{"formula": "O3≡Si• dangling bond near the SiO₂/Si₀.₇₅Ge₀.₂₅(110) interface, with the Si₀.₇₅Ge₀.₂₅ pseudomorphically strained to Si", "case": "4.3 Å into the amorphous SiO2 from interface 2, total charge 0, reaction: Si• + HF → Si-F + H", "xc": "r2SCAN+rVV10", "remark": "one path at one site in one model; not checked against measurements", "energy of the initial state with respect to the neutral dangling bond plus free HF [eV]": -0.25, "transition-state energy, ETS, with the bare neutral dangling bond and HF in the gas phase as the energy zero [eV]": 0.47, "formation energy of the final state from the neutral dangling bond and gas-phase HF [eV]": -1.21, "ΔE of reaction, isolated reactants to isolated products [eV]": -1.10}
{"formula": "SiO2 on Si(110)", "case": "Si dangling bond (backed by three Si, a centre of the Pb family) near the interface, 0.7 Å into the Si from interface 2, total charge 0, reaction: Si• + HF → Si-F + H", "xc": "HISS", "remark": "one path at one site in one model; the released atom ends up bonded, not free; an end point may not be fully relaxed; the path dips below its start; not checked against measurements", "energy of the initial state with respect to the neutral dangling bond plus free HF [eV]": 0.43}
{"formula": "Ge3≡Ge• dangling bond near the GeO₂/Ge(001) interface", "case": "1.5 Å into the Ge from interface 2, total charge 0, reaction: Ge• + HF → Ge-F + H", "xc": "r²SCAN", "remark": "one path at one site in one model; the released atom ends up bonded, not free; the reactants have a lower arrangement; not checked against measurements", "energy of the initial state with respect to the neutral dangling bond plus free HF [eV]": -0.10}
{"formula": "Si(001)/Si₂N₂O interface", "case": "Si dangling bond (backed by three Si, a centre of the Pb family) near the interface, 0.8 Å into the Si from interface 1, total charge 0, reaction: Si• + HF → Si-F + H", "xc": "r²SCAN", "remark": "one path at one site in one model; the released atom ends up bonded, not free; an end point may not be fully relaxed; the path dips below its start; not checked against measurements", "energy of the initial state with respect to the neutral dangling bond plus free HF [eV]": 0.22}
{"formula": "Si dangling bond with two Si and one O back bonds near the interface of Si(001) with a HfO₂/SiO₂ stack", "case": "0.6 Å into the Si from interface 1, the upper (001) face of Si against SiO2, total charge 0, reaction: Si• + HF → Si-F + H", "xc": "r2SCAN+rVV10", "remark": "one path at one site in one model; the released atom ends up bonded, not free; not checked against measurements", "energy of the initial state with respect to the neutral dangling bond plus free HF [eV]": -1.15, "transition-state energy, ETS, with the bare neutral dangling bond and HF in the gas phase as the energy zero [eV]": 0.56, "formation energy of the final state from the neutral dangling bond and gas-phase HF [eV]": -1.13, "ΔE of reaction, isolated reactants to isolated products [eV]": -0.21}
{"formula": "near-interface trivalent silicon (two Si back bonds, one O back bond), HfO₂ on Si(001)", "case": "0.4 Å into the Si from interface 1, the upper (001) face of Si against HfO2, total charge 0, reaction: Si• + HF → Si-F + H", "xc": "RPBE", "remark": "one path at one site in one model; the released atom ends up bonded, not free; an end point may not be fully relaxed; the reactants have a lower arrangement; not checked against measurements", "energy of the initial state with respect to the neutral dangling bond plus free HF [eV]": 0.50}
{"formula": "N3≡Si• dangling bond near the Si₃N₄/Al₀.₂₅Ga₀.₇₅N polar-face interfaces", "case": "5.1 Å into the amorphous Si3N4 from interface 2, the N face, (000-1), of Al0.25Ga0.75N against Si3N4, total charge 0, reaction: Si• + HF → Si-F + H", "xc": "HSE", "remark": "one path at one site in one model; the start was held apart, and is no minimum; the path dips below its start; not checked against measurements", "energy of the initial state with respect to the neutral dangling bond plus free HF [eV]": -0.04}
{"formula": "dangling bond of N3≡Ga• type near the Al₀.₂₅Ga₀.₇₅N(0001)/Al₂O₃ interface", "case": "0.9 Å into the Al0.25Ga0.75N from interface 1, the Ga face, (0001), of Al0.25Ga0.75N against Al2O3, total charge 0, reaction: Ga• + HF → Ga-F + H", "xc": "RPBE", "remark": "one path at one site in one model; the released atom ends up bonded, not free; the reactants have a lower arrangement; not checked against measurements", "energy of the initial state with respect to the neutral dangling bond plus free HF [eV]": 0.93}
{"formula": "Si dangling bond backed by three C near the nitrided SiO₂/4H-SiC interface on the polar faces", "case": "0.7 Å into the 4H-SiC from interface 1, the Si face, (0001), of 4H-SiC against nitrided SiO2, total charge 0, reaction: Si• + HF → Si-F + H", "xc": "HSE", "remark": "one path at one site in one model; the reactants have a lower arrangement; not checked against measurements", "energy of the initial state with respect to the neutral dangling bond plus free HF [eV]": 0.19}
{"formula": "N3≡Ga• dangling bond near the SiO₂/Al₀.₂₅Ga₀.₇₅N polar-face interfaces", "case": "0.6 Å into the Al0.25Ga0.75N from interface 1, the metal face, (0001), of Al0.25Ga0.75N against SiO2, total charge 0, reaction: Ga• + HF → Ga-F + H", "xc": "r2SCAN+rVV10", "remark": "one path at one site in one model; the released atom ends up bonded, not free; an end point may not be fully relaxed; not checked against measurements", "energy of the initial state with respect to the neutral dangling bond plus free HF [eV]": -0.79, "ΔE of reaction, isolated reactants to isolated products [eV]": -0.42}
{"formula": "Ge dangling bond bonded to two Si atoms and one Ge atom near the interface between SiO₂ and fully relaxed Si₀.₂₅Ge₀.₇₅(001)", "case": "1.4 Å into the Si0.25Ge0.75 from interface 1, total charge 0, reaction: Ge• + HF → Ge-F + H", "xc": "r²SCAN", "remark": "one path at one site in one model; the released atom ends up bonded, not free; not checked against measurements", "energy of the initial state with respect to the neutral dangling bond plus free HF [eV]": -0.29, "transition-state energy, ETS, with the bare neutral dangling bond and HF in the gas phase as the energy zero [eV]": 1.34, "formation energy of the final state from the neutral dangling bond and gas-phase HF [eV]": 0.02, "ΔE of reaction, isolated reactants to isolated products [eV]": 1.25}
{"formula": "a Ga dangling bond (backed by two As and one O) near the interface of Al2O3 on Ga-terminated GaAs(001)", "case": "0.8 Å into the GaAs from interface 1, the upper cation-terminated (001) face of GaAs against Al2O3, total charge 0, reaction: Ga• + HF → Ga-F + H", "xc": "HSE", "remark": "one path at one site in one model; the released atom ends up bonded, not free; an end point may not be fully relaxed; not checked against measurements", "energy of the initial state with respect to the neutral dangling bond plus free HF [eV]": 0.15, "transition-state energy, ETS, with the bare neutral dangling bond and HF in the gas phase as the energy zero [eV]": 0.20, "formation energy of the final state from the neutral dangling bond and gas-phase HF [eV]": -0.80, "ΔE of reaction, isolated reactants to isolated products [eV]": 0.19}